{"compound": "PbCdF4", "space_group": "#123", "system": "20 GPa", "method": "DFT-PBEsol", "volume per atom [Å^3/atom]": 13}
{"compound": "UPd2Si2", "space_group": "I4/mmm", "system": "+3.6% biaxial strain in the (001) plane", "method": "DFT (LDA)", "N(E) within ~0.4 eV of E_F [states/eV per atom]": 1.611, "energy relative to the unstrained structure [meV/atom]": 24.25, "half-trace of the in-plane stress tensor (compression negative) [GPa]": 5.910}
{"compound": "Fe2Mo", "space_group": "#194", "system": "ε_biax = +1.5% in the (11-20) plane", "observed": "unstrained Fe2Mo (MgZn2 type, P63/mmc): a = 4.745, c = 7.734 Å (X-ray diffraction)", "method": "DFT-PBEsol", "remark": "doubtful", "unit-cell parameter c [Å]": 7.749, "volumetric mass density [g/cm3]": 9.618, "average nearest-neighbor distance [Å]": 2.409, "shortest Fe nearest-neighbour distance [Å]": 2.228, "largest Fe–ligand distance in the first coordination shell [Å]": 2.377, "(11-20) out-of-plane strain [%]": -1.024}
{"compound": "SnCd2S2Se", "space_group": "I4mm", "system": "-0.75% biaxial strain in the (110) plane", "method": "DFT-r2SCAN", "cell parameter a [Å]": 4.001, "unit-cell parameter c [Å]": 16.78, "volumetric mass density [g/cm3]": 6.016, "average nearest-neighbor distance [Å]": 2.725, "shortest Sn nearest-neighbour distance [Å]": 2.719, "largest Sn–ligand distance in the first coordination shell [Å]": 2.996}
{"compound": "Pt7Si", "space_group": "#225", "method": "SCAN", "formation energy [eV/atom]": -0.2}
{"compound": "Pt2Ni2GeSi3", "space_group": "#6", "method": "DFT-r2SCAN", "N(E) within ~0.2 eV of E_F [states/eV per atom]": 0.254}
{"compound": "ordered WSe1.5Te0.5", "space_group": "#156", "method": "r2SCAN+rVV10", "volume per atom [Å^3/atom]": 22}
{"compound": "Co3PdSe4S4", "space_group": "#12", "method": "r2SCAN+rVV10", "volumetric mass density [g/cm3]": 5.952, "average nearest-neighbor distance [Å]": 2.288, "cell parameter a [Å]": 9.696, "unit cell dimension b [Å]": 6.966, "unit-cell parameter c [Å]": 7.602, "∠(a, c) of the conventional cell [deg]": 127.8}
{"compound": "PuGa2", "space_group": "P6/mmm", "method": "DFT-r2SCAN", "N(E) within ~0.2 eV of E_F [states/eV per atom]": 0.929, "⟨v_F⟩ [10⁵ m/s]": 2.508, "spin polarization P close to the Fermi level [%]": 44.61, "largest atomic spin magnetic moment [μB]": 5.329}
{"compound": "Mg2La2Sb2As", "space_group": "#139", "method": "DFT-r2SCAN", "elastic stiffness coefficient c33 [GPa]": 109.0, "elastic stiffness coefficient c44 [GPa]": 23.31, "ν_VRH": 0.241, "longitudinal wave velocity of the polycrystalline aggregate [km s⁻¹]": 4.317, "transverse sound velocity v_t of the polycrystalline aggregate [km s⁻¹]": 2.522, "θ_D^el [K]": 271.1}
{"compound": "CsK2InBr4", "space_group": "I4/mmm", "system": "at 4 GPa", "method": "DFT-PBEsol", "theoretical E_g^dir [eV]": 1.922}
{"compound": "CuAl8", "space_group": "#139", "method": "EAM (force field)", "elastic stiffness coefficient c44 [GPa]": 39.46, "ν_VRH": 0.333, "longitudinal wave velocity of the polycrystalline aggregate [km s⁻¹]": 6.465, "transverse sound velocity v_t of the polycrystalline aggregate [km s⁻¹]": 3.238, "θ_D^el [K]": 428.1}
{"compound": "Cu8Pb", "space_group": "#139", "system": "with the lattice vectors of Cu8Ge", "method": "DFT-PBEsol", "N(E) within ~0.2 eV of E_F [states/eV per atom]": 0.283}
{"compound": "CoAu7Si2", "space_group": "#139", "method": "DFT (LDA)", "largest atomic spin magnetic moment [μB]": 1.896}
{"compound": "C40 TaSi2", "space_group": "P6422", "system": "+2% uniaxial strain along [11-20], other dimensions held", "method": "AM05", "N(E) within ~0.2 eV of E_F [states/eV per atom]": 0.359, "energy relative to the unstrained structure [meV/atom]": 6.752, "uniaxial normal stress (compression negative) [GPa]": 7.483}
{"compound": "La2WO6", "space_group": "Pmn21", "method": "r2SCAN+rVV10", "theoretical band gap E_g [eV]": 3.2}
{"compound": "Mg2LaNbO6", "space_group": "C2/m", "method": "DFT-r2SCAN", "volume per atom [Å^3/atom]": 13}
{"compound": "VNi2", "space_group": "#139", "method": "MS-PBEl", "theoretical band gap E_g [eV]": 0.0}
{"compound": "CrSiO3", "space_group": "#51", "system": "↑↑ spin arrangement", "method": "SCAN0", "total magnetic moment per atom [μ_B/atom]": 0.8}
{"compound": "HfNbSnS6", "space_group": "#8", "method": "rev-vdW-DF2", "average of the 6 shortest interatomic distances from the Nb site [Å]": 2.490}
{"compound": "Ga2AlSb2As", "space_group": "#20", "method": "PET-MAD-S 1.6 (machine-learned potential)", "volume per atom [Å^3/atom]": 27}
{"compound": "LaNi7O12", "space_group": "#204", "method": "DFT-PBEsol", "remark": "doubtful", "formation energy [eV/atom]": -1.2}
{"compound": "C6F4S4", "space_group": "P21/c", "method": "HSE06+D3(BJ)", "theoretical band gap E_g [eV]": 1.8}
{"compound": "Au2Sn2Te3", "space_group": "#64", "method": "DFT-r2SCAN", "N(E) within ~0.4 eV of E_F [states/eV per atom]": 0.194}